Calculated properties

formula  symmetry  system  method  remark  result
orthorhombic manganese dioxide  Pnnm  +1.5% biaxial strain in (001), no Poisson relaxation  LDA  -  magnetic moment per atom 0.00 μB per atom
rhombohedral Ti3MoC4  R-3m  -  r2SCAN  -  a 3.057 Å; c lattice constant 30.11 Å; ρ 5.878 g/cm³; mean distance to the closest neighbouring atom 2.163 Å
Sn3NbS3Se5  P3m1  -  HSE06  -  calculated energy band gap 0.00 eV
monoclinic Pt2FeNi2Si2  C2/m  up-up-down spin configuration  HSE06  doubtful: the cells may be in different spin or electronic states, so their differences needn't come from the stated change  largest single-site spin moment (m_max) 2.984 μ_B; energy relative to the FM-initialized state -67.92 meV per Fe atom
tetragonal Ni2Cu2Al3  I4mm  biaxial ε∥ = -2.4%, (001) plane  HSE06  -  calculated energy band gap 0.00 eV
CuIrSnSe4  Imma  -  r2SCAN  -  a 7.569 Å; lattice parameter b 7.605 Å; c lattice constant 10.66 Å; ρ 7.475 g/cm³; mean distance to the closest neighbouring atom 2.487 Å
cubic Y3PbC  Pm-3m  biaxial ε∥ = +1.6%, (110) plane  PBEsol  -  average volume per atom 23.5 Å^3/atom
CsMg4SbBi2  P4/mmm  -  HSE06  -  calculated energy band gap 1.34 eV
Ti2V2Si4As3P  I4mm  -  MS1  -  average volume per atom 14.7 Å^3/atom
orthorhombic C4H6N2S2Sn  Pmmn  at 2 gigapascals  HSE06+D3  -  calculated energy band gap 4.87 eV
In2Ga3P4As  Cm  at 6 GPa  HSE06  -  calculated energy band gap 1.98 eV
rhombohedral Nb6Ni7  R-3m  -  optB86b-vdW  doubtful: it includes the strain energy of another functional's geometry  formation enthalpy -0.22 eV/atom
FePt2Zn  P4/mmm  -  LDA  -  electronic DOS in a window of about ±0.2 eV centered on the Fermi energy 0.498 states/eV per atom; average band velocity magnitude at EF 5.368 10⁵ m/s; electron spin polarization in an energy window around EF -37.41 %; largest single-site spin moment (m_max) 2.838 μ_B; orbital part of the moment on the most strongly magnetic element 0.094 μ_B
trigonal MgHg4S5  P3m1  -  r2SCAN  doubtful  calculated energy band gap 0.15 eV
Sc2HfZr3Al6  P1  -  HSE06  -  electronic DOS in a window of about ±0.4 eV centered on the Fermi energy 0.568 states/eV per atom
Pb3Hg2Sn3S8  Cm  -  B1WC  doubtful  calculated energy band gap 0.65 eV